{"formula": "Tl2LaSbS4", "sg": "C2, No. 5", "case": "(20-1) slab", "xc": "r²SCAN+rVV10", "γ_surf [J/m^2]": 0.37}
{"formula": "Ti5Si3C", "sg": "P6_3/mcm, No. 193", "case": "(21-31) slab", "xc": "r²SCAN", "γ_surf [J/m^2]": 2.43}
{"formula": "Hf3Zr3Cu2Au", "sg": "I4mm, No. 107", "case": "(110) slab", "xc": "r²SCAN", "γ_surf [J/m^2]": 1.94}
{"formula": "MoAl2", "sg": "P6_222, No. 180", "case": "(0001) slab", "xc": "r²SCAN", "γ_surf [J/m^2]": 1.87}
{"formula": "Mo4N3H", "sg": "P6_3/mmc, No. 194", "case": "(21-30) slab", "xc": "GGA-PBEsol", "γ_surf [J/m^2]": 2.22}
{"formula": "WMoS4", "sg": "R-3m, No. 166", "case": "(0001) slab", "xc": "r²SCAN+rVV10", "γ_surf [J/m^2]": 0.18}
{"formula": "SrInSn4", "sg": "Cmmm, No. 65", "case": "(100) slab", "xc": "GGA-PBEsol", "γ_surf [J/m^2]": 0.45}
{"formula": "Lu7BiMo4O24", "sg": "C2", "case": "(42-1) surface", "xc": "r²SCAN+U", "γ_surf [J/m^2]": 0.86}
{"formula": "Y3N2S", "sg": "P-3m1, No. 164", "case": "(01-12) slab", "xc": "r²SCAN", "γ_surf [J/m^2]": 0.99}
{"formula": "Ta5Al3", "sg": "P-4m2, No. 115", "case": "(100) slab", "xc": "r²SCAN", "γ_surf [J/m^2]": 2.47}
{"formula": "La3Cu3P4", "sg": "I-43d", "case": "(100) surface", "xc": "GGA-PBEsol", "remark": "may be polar", "γ_surf [J/m^2]": 0.97}
{"formula": "ZnSc6N4", "sg": "I4/mmm, No. 139", "case": "(110) slab", "xc": "r²SCAN", "γ_surf [J/m^2]": 1.23}
{"formula": "TiNb2V2O6", "sg": "Cmcm", "case": "(010) surface", "xc": "r²SCAN+U", "γ_surf [J/m^2]": 1.79}
{"formula": "NaSiN", "sg": "R3m, No. 160", "case": "(0001) slab", "xc": "r²SCAN+rVV10", "remark": "may be polar", "γ_surf [J/m^2]": 0.99}
{"formula": "Cs2In2Sb2I", "sg": "I4/mmm, No. 139", "case": "(001) slab", "xc": "r²SCAN+rVV10", "γ_surf [J/m^2]": 0.26}
{"formula": "AgMgAuSiTe4", "sg": "I-4, No. 82", "case": "(102) slab", "xc": "r²SCAN+rVV10", "γ_surf [J/m^2]": 0.37}
{"formula": "NiPtS2Br2", "sg": "P-3m1, No. 164", "case": "(01-16) slab", "xc": "r²SCAN+rVV10", "γ_surf [J/m^2]": 0.73}
{"formula": "NiTe", "sg": "R3m, No. 160", "case": "(41-50) slab, spin-restricted", "xc": "r²SCAN", "γ_surf [J/m^2]": 0.52}
{"formula": "BaPt3Ge2", "sg": "P6/mmm, No. 191", "case": "(10-11) slab", "xc": "r²SCAN", "γ_surf [J/m^2]": 0.44}
{"formula": "KBa3AgHgBi2", "sg": "Pmm2, No. 25", "case": "(010) slab", "xc": "r²SCAN+rVV10", "γ_surf [J/m^2]": 0.52}
{"formula": "Ca2Al2O5", "sg": "Ima2, No. 46", "case": "(310) slab", "xc": "r²SCAN", "remark": "may be polar", "γ_surf [J/m^2]": 1.64}
{"formula": "TiWC2", "sg": "P6_3/mmc, No. 194", "case": "(10-12) slab", "xc": "r²SCAN", "γ_surf [J/m^2]": 2.83}
{"formula": "Zr3N4", "sg": "Cmmm, No. 65", "case": "(110) slab", "xc": "r²SCAN", "remark": "perhaps lowered by a distortion", "γ_surf [J/m^2]": 0.84}
{"formula": "Mg2HfTiN4", "sg": "R-3m", "case": "(01-18) surface", "xc": "r²SCAN", "γ_surf [J/m^2]": 1.19}
{"formula": "(C2H6)(CH4)(HCl)2(PCl2F)", "sg": "P1", "case": "(110) surface", "xc": "r²SCAN+rVV10", "γ_surf [J/m^2]": 0.08}
{"formula": "LiCuF4", "sg": "I4/mcm, No. 140", "case": "(112) slab", "xc": "r²SCAN", "γ_surf [J/m^2]": 0.29}
{"formula": "Ga3N2O2F11", "sg": "C2/c", "case": "(100) surface", "xc": "r²SCAN+rVV10", "γ_surf [J/m^2]": 0.15}
{"formula": "Ba3Pd2S", "sg": "Pmmn, No. 59", "case": "(001) slab", "xc": "r²SCAN", "γ_surf [J/m^2]": 0.30}
{"formula": "Sc2ReTc3", "sg": "P6_3/mmc, No. 194", "case": "(10-10) slab", "xc": "r²SCAN", "γ_surf [J/m^2]": 2.33}
{"formula": "Sn5Te4Se", "sg": "I4/m, No. 87", "case": "(100) slab", "xc": "r²SCAN+rVV10", "γ_surf [J/m^2]": 0.38}
{"formula": "HfSn2S4", "sg": "Pbam, No. 55", "case": "(120) slab", "xc": "r²SCAN+rVV10", "γ_surf [J/m^2]": 0.24}
{"formula": "HfZn2Al", "sg": "P4/mmm, No. 123", "case": "(113) slab", "xc": "GGA-PBEsol", "γ_surf [J/m^2]": 2.02}